First-principles data

1. NaInF2 (R-3m): LDA (remark: doubtful: it includes the strain energy of another functional's geometry) formation enthalpy -2.3 eV/atom
2. Hf2AlNbN4 (I-4m2): SevenNet-l3i5 (machine-learned potential) C44 50.13 GPa, Hill-averaged Poisson ratio 0.355, longitudinal sound speed in the polycrystalline material 6.177 km s⁻¹, S-wave velocity of the polycrystalline material 2.926 km s⁻¹, θD from elastic constants 440.9 K